Simulation summary

Crystal  Space group  Case  Method  Remark  Result
ZrTaAg  P4/nmm, tetragonal  (100) surface, 6.8 Å thick layer  r²SCAN  -  surface energy 2.0 J/m2
SnTaVS6  Cm  sheet, 2 layers  r²SCAN+D3(BJ)  -  net magnetic moment 0.2 μB/atom
CsSr2Nb3O10  P4/mmm  Ta substituting for Nb (6-fold site), 1 in 6  r²SCAN+D3(BJ)-ATM  -  substitution energy -0.8 eV
MgRh2NiN  P4/mmm  neutral N vacancy, 30-atom cell  r²SCAN+rVV10  -  density of states within about 0.4 eV of the Fermi level 0.709 states/eV per atom
rorisite (CaFCl)  P4/nmm, tetragonal  neutral V_F, 48-atom host supercell  HSE  -  calculated widest gap near the Fermi level 4.759 eV; calculated gap between filled and empty levels 1.895 eV; net spin moment of the cell 1 μB; largest spin moment on one atom 0.037 μB
HfZr3TiN5  I4mm  -  r²SCAN+SOC  -  density of states within about 0.4 eV of the Fermi level 0.358 states/eV per atom
MgSc2Ni  P4/mmm, tetragonal  (110) surface, 9.0 Å thick layer  GGA-PBEsol  -  work function 3.4 eV
HfSn4S2Se8  P3m1, trigonal  P_S (site 2 of 2), doped with 25% phosphorus  rVV10  doubtful: the cells may differ in a second way, such as a distortion that only some of them made, so their differences needn't come from the stated change  calculated gap between filled and empty levels 0.000 eV
Y2Cu2Ga  C2/c, monoclinic  (010) surface, 8.1 Å thick layer  DFT-LDA  -  work function 3.0 eV
Al4GaB7P12  Cm  close pair  optB86b-vdW  doubtful: it includes the strain energy of another functional's geometry  interaction energy of the pair (negative for attraction) -0.457 eV
IrCu  C2/m, monoclinic  (100) surface, 10.7 Å thick layer  r²SCAN+SOC  -  work function 5.2 eV
Rb2LiTiCl6  P-3m1  -  DFT-LDA  -  largest spin moment on one atom 0.874 μB
Hf2VTe6  C2/m, monoclinic  -  rVV10  -  net magnetic moment 0.2 μB/atom
Sc2Zr3N4  P-3m1, trigonal  (10-10) surface, 8.3 Å thick layer  HISS  doubtful: it includes the strain energy of another functional's geometry  surface energy 2.7 J/m2
pilsenite (Bi4Te3)  -  Ti_Bi (3-fold site), site fraction 1/16  DFT-LDA  doubtful: the moment doesn't fit the electron count, so bands are partly filled on this k-mesh  net spin moment of the cell 0.792 μB; largest spin moment on one atom 0.671 μB
Hf3PdNi2Al3  P-62m, hexagonal  (10-10) surface, 6.0 Å thick layer  r²SCAN  -  density of states within about 0.2 eV of the Fermi level 0.904 states/eV per atom